1. wurtzite AlN (space group P63mc), B on Al's site next to S on N's site, in its lowest form at each charge: HSE06 (remark: not checked against measurements) (+/-) CTL above the VBM 5.12 eV, shift per unit pressure of the (+1/-1) defect level measured from the valence band edge, E_T − E_V 15 meV/GPa, d[E_C − ε(+1/-1)]/dP 29 meV/GPa
2. non-crystalline In-Zn oxide of metal composition In:Zn = 5:1, In atom (neighbours O at 2.07, 2.14, 2.16 and 2.33 Å; H at 1.81 Å; nearest metal Zn at 3.30 Å; 1.81 Å from the defect) at an O vacancy holding two H (charge +2; as one H on metal and a hydroxyl; the missing O was bonded to 3 In; nearest metals In at 1.9 Å, In at 2.2 Å, In at 2.7 Å, In at 3.1 Å and In at 3.3 Å): r2SCAN (remark: not checked against measurements; a learned potential made the glass; without the cell's charged background, about 0.2 eV higher per unit of positive charge; with the core hole its sign may differ) In 1s binding energy shift in the initial-state approximation, relative to the In mean in the pristine film 0.81 eV, initial-state chemical shift of the In 1s XPS binding energy from the same atom's defect-free value 0.60 eV